1. clean TiN(100) surface, ordered monolayer of the thiol C18H38S (R-SH → RS* + ½ H2, R = octadecyl), 4.48 molecules/nm², 2 per cell: r2SCAN+rVV10 on rev-vdW-DF2 geometries (remark: this kind of calculation missed its lab check; such changes were mostly too negative) change in work function on coating 1.08 eV
2. pristine Cu(111), ordered monolayer of the alcohol C4H10O (R-OH → RO* + ½ H2, R = butyl), 5.21 molecules/nm², 2 per cell: BEEF-vdW on rev-vdW-DF2 geometries (remark: this kind of calculation missed its lab check; such changes were mostly too negative) change in work function on coating -1.44 eV
3. pristine Ru(0001), ordered monolayer of the thiol C12H23F3S (R-SH → RS* + ½ H2, R = 12,12,12-trifluorododecyl), 4.54 molecules/nm², 2 per cell: optB88-vdW on rev-vdW-DF2 geometries (remark: this kind of calculation missed its lab check; such changes were mostly too negative; noisy by about 0.05 eV) change in work function on coating 0.26 eV
4. clean monoclinic WO3(001), ordered monolayer of the phosphonic acid C12H11O3P (R-PO(OH)2 → RPO3H* + H*, R = biphenyl-4-yl, H* on a surface anion), 1.84 molecules/nm², 1 per cell: optB88-vdW on rev-vdW-DF2 geometries (remark: this kind of calculation missed its lab check; such changes were mostly too negative; protons moved, so the layer isn't quite the equation's product) change in work function on coating (the step in the vacuum level, with no band bending) -1.09 eV
5. pristine Mo(110), ordered monolayer of the amine C6H7N (R-NH2 → RNH2*, R = phenyl), 4.77 molecules/nm², 2 per cell: rev-vdW-DF2 (remark: this kind of calculation missed its lab check; such changes were mostly too negative) change in work function on coating -2.21 eV
6. clean monoclinic HfO2(-111), ordered monolayer of the amine C10H6F17N (R-NH2 → RNH2*, R = 1H,1H,2H,2H-perfluorodecyl), 3.44 molecules/nm², 3 per cell: rev-vdW-DF2 (remark: this kind of calculation missed its lab check; such changes were mostly too negative) change in work function on coating (the step in the vacuum level, with no band bending) -1.28 eV
7. Si(111):H (1 H per topmost Si), ordered monolayer of the alkene C4H8 (Si-H* + R-CH=CH2 → Si-CH2CH2R*, R = ethyl), 3.13 molecules/nm², 2 per cell: rev-vdW-DF2 (remark: this kind of calculation missed its lab check; such changes were mostly too negative) change in work function on coating (the step in the vacuum level, with no band bending) -0.63 eV
8. pristine α-Al2O3(0001), ordered monolayer of the thiol C11H22S (R-SH → RS* + H*, R = undec-10-enyl, H* on a surface anion), 5.11 molecules/nm², 1 per cell: BEEF-vdW on rev-vdW-DF2 geometries (remark: this kind of calculation missed its lab check; such changes were mostly too negative) change in work function on coating (the step in the vacuum level, with no band bending) 0.96 eV
9. pristine W(110), ordered monolayer of the phosphonic acid C10H6F17O3P (R-PO(OH)2 → RPO3H* + ½ H2, R = 1H,1H,2H,2H-perfluorodecyl), 2.36 molecules/nm², 1 per cell: rev-vdW-DF2 (remark: this kind of calculation missed its lab check; such changes were mostly too negative) change in work function on coating -1.88 eV
10. pristine Ta(110), ordered monolayer of the phosphonic acid C10H6F17O3P (R-PO(OH)2 → RPO3H* + ½ H2, R = 1H,1H,2H,2H-perfluorodecyl), 3.26 molecules/nm², 1 per cell: optB88-vdW on rev-vdW-DF2 geometries (remark: this kind of calculation missed its lab check; such changes were mostly too negative; noisy by about 0.05 eV) change in work function on coating -1.79 eV
11. pristine Co(0001), ordered monolayer of the alcohol C4H10O (R-OH → RO* + ½ H2, R = butyl), 4.76 molecules/nm², 1 per cell: r2SCAN+rVV10 on rev-vdW-DF2 geometries (remark: this kind of calculation missed its lab check; such changes were mostly too negative) change in work function on coating -2.13 eV
12. clean Cu2O(111) surface, ordered monolayer of the thiol C6HF5S (R-SH → RS* + H*, R = pentafluorophenyl, H* on a surface anion), 3.23 molecules/nm², 2 per cell: rev-vdW-DF2 (remark: this kind of calculation missed its lab check; such changes were mostly too negative; a non-stoichiometric surface may be more stable; the molecules pull a cation off the surface, and may etch it) change in work function on coating (the step in the vacuum level, with no band bending) 0.09 eV
13. pristine Au(111), ordered monolayer of the phosphonic acid C18H39O3P (R-PO(OH)2 → RPO3H* + ½ H2, R = octadecyl), 3.92 molecules/nm², 2 per cell: optB88-vdW on rev-vdW-DF2 geometries (remark: this kind of calculation missed its lab check; such changes were mostly too negative; noisy by about 0.05 eV; without the herringbone reconstruction) change in work function on coating -0.79 eV
14. pristine (101) face of TiO2 in the anatase structure, ordered monolayer of the thiol C11H24OS (R-SH → RS* + H*, R = 11-hydroxyundecyl, H* on a surface anion), 3.45 molecules/nm², 2 per cell: optB88-vdW on rev-vdW-DF2 geometries (remark: this kind of calculation missed its lab check; such changes were mostly too negative; protons moved, so the layer isn't quite the equation's product) change in work function on coating (the step in the vacuum level, with no band bending) -0.78 eV
15. H-terminated Ge(100)-(2×1) (one H per dimer atom), ordered monolayer of the alkyne C14H26 (Ge-H* + R-C≡CH → Ge-CH=CHR*, R = dodecyl), 3.13 molecules/nm², 1 per cell: optB88-vdW on rev-vdW-DF2 geometries (remark: this kind of calculation missed its lab check; such changes were mostly too negative) change in work function on coating (the step in the vacuum level, with no band bending) -0.78 eV
16. clean monoclinic ZrO2(-111), ordered monolayer of the carboxylic acid C11H5F17O2 (R-COOH → RCOO* + H*, R = 1H,1H,2H,2H-perfluorodecyl, H* on a surface anion), 2.25 molecules/nm², 1 per cell: optB88-vdW on rev-vdW-DF2 geometries (remark: this kind of calculation missed its lab check; such changes were mostly too negative) change in work function on coating (the step in the vacuum level, with no band bending) 0.12 eV
17. α-cristobalite SiO2(101) slab with a single-silanol surface coverage of 4.9 per nm², ordered monolayer of the silanetriol C12H12O3Si (O-H* + R-Si(OH)3 → O-Si(OH)2R* + H2O, R = biphenyl-4-yl), 4.9 molecules/nm², 2 per cell: r2SCAN+rVV10 on rev-vdW-DF2 geometries (remark: this kind of calculation missed its lab check; such changes were mostly too negative; the silanes aren't cross-linked; includes a rearrangement of the surface) change in work function on coating (the step in the vacuum level, with no band bending) -0.69 eV